[DFT (PBEsol)] monoclinic IrPt2Cu2 [No. 11]: modulus of elasticity in shear = 106 GPa, tensile modulus = 278 GPa
[DFT (PBEsol)] tetragonal K2MgAlGe2 [No. 115]: modulus of elasticity in shear = 17 GPa, tensile modulus = 41 GPa
[r2SCAN+rVV10] orthorhombic CoGa2 [No. 70]: modulus of elasticity in shear = 52 GPa, tensile modulus = 139 GPa
[DFT (r2SCAN)] orthorhombic TiTa2O7 [No. 46]: modulus of elasticity in shear = 74 GPa, tensile modulus = 196 GPa
[DFT (r2SCAN)] Li4Sr3Si2N6 [Cm]: modulus of elasticity in shear = 41 GPa, tensile modulus = 104 GPa
[r2SCAN+rVV10] monoclinic RhBiSb [No. 14]: modulus of elasticity in shear = 57 GPa, tensile modulus = 145 GPa
[DFT (r2SCAN)] trigonal Sr3AlHfTaO9 [No. 156]: modulus of elasticity in shear = 107 GPa, tensile modulus = 268 GPa
[DFT (r2SCAN)] hexagonal CsTh2Te3 [No. 194]: modulus of elasticity in shear = 15 GPa, tensile modulus = 39 GPa
[r2SCAN+rVV10] Hf2O3Te [Pca21]: modulus of elasticity in shear = 51 GPa, tensile modulus = 125 GPa
[DFT (r2SCAN)] monoclinic Ba3Y2Zr2Si16N28 [No. 8]: modulus of elasticity in shear = 121 GPa, tensile modulus = 302 GPa
[DFT (r2SCAN)] orthorhombic Cu2AuZn3 [No. 71]: modulus of elasticity in shear = 34 GPa, tensile modulus = 95 GPa
[r2SCAN+rVV10] Ba4Ga6As12Te [I-43m]: modulus of elasticity in shear = 29 GPa, tensile modulus = 73 GPa
[DFT (r2SCAN)] Li8GeO6 [P63cm]: modulus of elasticity in shear = 57 GPa, tensile modulus = 138 GPa
[r2SCAN+rVV10] tetragonal Cd2TiTe4 [No. 82]: modulus of elasticity in shear = 11 GPa, tensile modulus = 29 GPa
[r2SCAN+U] rhombohedral NaNiAsO4 [No. 148]: modulus of elasticity in shear = 38 GPa, tensile modulus = 98 GPa
[DFT (r2SCAN)] BaTi8NbGa26AlO5 [I4mm]: modulus of elasticity in shear = 84 GPa, tensile modulus = 205 GPa
[DFT (r2SCAN)] triclinic KCu7S4 [No. 1]: modulus of elasticity in shear = 21 GPa, tensile modulus = 56 GPa
[r2SCAN+U] triclinic Mn17O4(AsO6)2(AsO4)4 [No. 2]: modulus of elasticity in shear = 51 GPa, tensile modulus = 134 GPa
[r2SCAN+rVV10] AlSiCN [P3m1]: modulus of elasticity in shear = 157 GPa, tensile modulus = 380 GPa
[r2SCAN+rVV10] orthorhombic InAlSiTe4 [No. 23]: modulus of elasticity in shear = 14 GPa, tensile modulus = 35 GPa
[DFT (r2SCAN)] tetragonal RuPd [No. 129]: modulus of elasticity in shear = 117 GPa, tensile modulus = 300 GPa
[DFT (r2SCAN)] monoclinic ordered In0.5GaAl0.5O3 [No. 11]: modulus of elasticity in shear = 76 GPa, tensile modulus = 198 GPa
[DFT (r2SCAN)] tetragonal ZrGeTe [No. 129]: modulus of elasticity in shear = 34 GPa, tensile modulus = 79 GPa
[r2SCAN+rVV10] Bi4GeTe7 [P-3m1]: modulus of elasticity in shear = 21 GPa, tensile modulus = 51 GPa